Task: estimate the HSE12s result for Y3PdHg2 (space group #164).
Answer: calculated band gap 0.00 eV

Q: What does r2SCAN give for HfCuGa2 (space group #123) (using the TaCuGa2 cell parameters)?
A: The phonon-limited resistivity at 300 K is 11.0 μΩ cm.

Q: What does mBEEF give for KLaTi2O6 (space group #123)?
A: The formation energy is -3.34 eV/atom.

Task: estimate the r2SCAN result for Cu3Al (space group #194).
Answer: resistivity from phonons at 300 K (in the basal plane) 5.041 μΩ cm, resistivity from phonons at 300 K (along c) 3.357 μΩ cm, electron-phonon coupling constant λ 0.270 and electrons' mean free path at 300 K 19.90 nm

Q: What does r2SCAN give for Ti3N4 (space group #166) (using the Zr3N4 cell parameters) (remark: without LO-TO splitting)?
A: The highest zone-center phonon frequency is 546 cm-1.

Q: What does HISS give for NiAs-type TiSe (space group P63/mmc) (+2% biaxial strain in the (11-20) plane, other dimensions held)?
A: The density of states within about 0.2 eV of the Fermi level is 0.285 states/eV per atom and the mean in-plane stress, positive in tension is 5.402 GPa.

Q: What does HSE06 give for CsNaIn2O2 (space group Cm)?
A: The volume is 25.6 Å³/atom.

Q: What does HSE06 give for LaIr2B2N (space group #139) (+1.6% axial strain along [001] at fixed cross-section) (remark: without LO-TO splitting)?
A: The highest zone-center phonon frequency is 1035 cm-1.

Q: What does PBEsol give for Y2SeS2 (space group C2/m)?
A: The volume is 25.9 Å³/atom.

Q: What does r2SCAN give for HgBe2SSe2 (space group P3m1)?
A: The calculated band gap is 0.91 eV.

Task: estimate the r2SCAN result for wurtzite-derived ZnSiN2 (+1.8% [001]/[100] shear strain) (remark: without LO-TO splitting).
Answer: highest zone-center phonon frequency 947 cm-1

Q: What does HSE06 give for MgHg2Te3 (space group #8)?
A: The calculated band gap is 0.97 eV.